First-principles data

| Formula | Case | Functional | Remark | Core-level O 1s binding-energy shift (relative to the mean line inside the amorphous SiO2 on the channel's upper face without the defect) [eV] |
|---|---|---|---|---|
| Hf₀.₅Zr₀.₅O₂/SiO₂ gate stack on Si(001) | O atom (bonded to 2 Si at 1.62 to 1.69 Å with an angle of 140°; 3.4 Å from the defect's centre; 1.0 Å into the amorphous SiO2 from the Si/SiO2 interface at the channel's upper face) at a Si dangling bond (backed by three Si) (charge -1; 0.2 Å into the Si from the Si/SiO2 interface at the channel's upper face) in a stack | r²SCAN ΔSCF on HSE06 geometries | atoms' shifts narrowly missed their lab check; one small model of the interface | -1.21 |